DFT results

Compound; System; Theory; Remark; Result
the reaction cyclo[C(CHC)CHCHCHCH]* → CHCHCHC(CH)CHC* on Ru(0001); -; r²SCAN+rVV10//rev-vdW-DF2; not checked against measurements; ΔE of reaction with adsorbates at infinite separation 0.22 eV
Re(0001) at a terrace loading of 3.8 F/nm²; etch step *ReF5 + *F → ReF6(g) (the Re is an adatom, and takes F from the terrace), 1.05 nm^2 surface supercell; rev-vdW-DF2//r²SCAN+rVV10; "not checked against measurements; the product is barely a minimum"; reaction energy excluding product desorption 1.04 eV
amorphous SiO2 with 4.1×10¹⁴ OH/cm²; "reaction O-H* + O-Hf(NEt2)3* → (O)2Hf(NEt2)2* + HNEt2 (later ligand exchange; following O-H* + Hf(NEt2)4 → O-Hf(NEt2)3* + HNEt2; the grafted Hf is bonded to one O of the surface), periodic surface cell, 1.45 nm²"; r²SCAN+rVV10; "not checked against measurements; one patch of a glass that a learned potential made"; energy of reaction to the separated products, best of the sites examined -0.20 eV
the reaction IrH* + H* → Ir* + H2* on Ir(111); -; r²SCAN+rVV10//rev-vdW-DF2; this method puts whole depositions too far uphill; ΔE of reaction with adsorbates at infinite separation 1.26 eV